Relaxed structures from a DFT study of Y on Sn's site next to interstitial H in SnO (P4/nmm)

They can include metastable forms, forms that only their symmetry keeps from distorting, and reference structures, such as a clean host or a free molecule. Many lattices were held, and may come from another functional. Learned potentials proposed many of the starting structures, and made any amorphous part.

A supercell with the defect (1 H, 60 O, 59 Sn and 1 Y atoms), relaxed in r2SCAN:
121
Lattice="-3.8079 -7.6159 9.8774 7.6159 3.8079 9.8774 -7.6159 11.4238 0" pbc="T T T"
Sn -6.64 8.54 1.144
Sn -2.864 4.76 1.156
Sn -0.952 -0.951 3.78
Sn -4.757 2.853 3.787
Sn -0.957 2.857 3.787
Sn -4.761 6.667 3.784
Sn -0.951 6.659 3.788
Sn -4.748 10.487 3.796
O -2.852 -0.954 4.935
O 0.953 -0.947 4.937
O -4.757 0.946 4.944
O -0.954 0.95 4.933
O -2.857 2.854 4.945
O 0.942 2.857 4.945
O -4.758 4.759 4.93
O -0.957 4.761 4.941
O -6.664 6.662 4.939
O -2.861 6.666 4.937
O -8.566 8.565 4.933
O -4.76 8.576 4.936
O -0.949 8.556 4.947
O -2.843 10.479 4.945
O 2.863 0.963 4.951
Sn -2.854 -2.859 6.095
Sn -2.853 0.945 6.095
Sn 0.954 0.952 6.098
Sn -6.666 4.759 6.094
Sn -2.86 4.763 6.093
Sn 0.958 4.759 6.098
Sn -6.662 8.57 6.089
Sn -2.856 8.573 6.096
Sn -2.8 12.429 6.064
Sn -4.753 -0.958 8.722
Sn -0.952 -0.953 8.709
Sn -8.525 2.85 8.725
Sn -4.756 2.849 8.726
Sn -0.961 2.86 8.723
Sn 2.814 2.859 8.726
Sn -8.557 6.668 8.708
Sn -4.762 6.666 8.709
Sn -0.962 6.671 8.723
Sn 2.845 6.67 8.708
Sn -0.954 10.436 8.723
Sn -4.775 10.472 8.707
Y -0.951 14.277 8.815
O -2.835 -4.75 9.866
O -4.754 -2.857 9.897
O -0.942 -2.858 9.864
O -6.658 -0.966 9.869
O -2.848 -0.96 9.875
O 0.944 -0.954 9.871
O -8.548 0.932 9.869
O -4.754 0.94 9.879
O 2.831 0.944 9.872
O -0.955 0.95 9.866
O -6.652 2.849 9.899
O -10.412 2.851 9.865
O -2.857 2.854 9.883
O 0.936 2.862 9.894
O 4.702 2.857 9.864
O -8.545 4.77 9.866
O -4.759 4.759 9.866
O -0.961 4.77 9.876
O 2.835 4.775 9.87
O 6.666 4.814 9.866
O -6.657 6.666 9.867
O -2.867 6.67 9.877
O 0.944 6.675 9.87
O 4.746 6.675 9.865
O -4.77 8.571 9.859
O -0.961 8.568 9.9
O 2.857 8.565 9.864
O -2.879 10.463 9.862
O 0.966 10.456 9.864
O -0.952 12.317 9.867
Sn -2.829 -6.646 11.019
Sn -2.838 -2.855 11.035
Sn 0.952 -2.856 11.022
Sn -6.654 0.932 11.038
Sn -2.849 0.943 11.034
Sn 0.937 0.944 11.035
Sn 4.734 0.93 11.02
Sn -6.652 4.768 11.031
Sn -2.862 4.764 11.031
Sn 0.94 4.773 11.036
Sn 4.736 4.782 11.019
Sn -2.876 8.569 11.033
Sn 0.961 8.565 11.035
Sn -0.973 -4.759 13.648
Sn 2.848 -0.924 13.648
Sn -4.757 2.833 13.647
Sn -4.762 6.669 13.589
Sn -0.935 6.667 13.645
Sn -0.945 -0.96 13.67
Sn -0.969 2.873 13.672
Sn 2.85 2.862 13.666
Sn -0.962 10.462 13.671
O -4.759 4.753 14.726
O -6.672 6.665 14.732
O -2.852 6.672 14.733
O -4.765 8.584 14.73
O -0.944 -2.871 14.822
O -2.85 -0.96 14.817
O 0.957 -0.954 14.826
O 4.748 -0.955 14.819
O -0.956 0.955 14.81
O 2.85 0.966 14.827
O -2.868 2.864 14.83
O 0.94 2.866 14.814
O -0.966 4.779 14.826
O 0.96 6.662 14.819
O -0.958 8.561 14.824
Sn 1.001 -2.907 15.942
Sn -2.913 4.819 15.945
Sn -2.91 8.522 15.94
Sn -2.853 0.954 15.973
Sn 0.944 0.953 15.972
Sn 0.942 4.761 15.976
H -4.759 6.657 16.635
Sn 2.859 -0.918 18.602
Sn -0.943 2.847 18.584
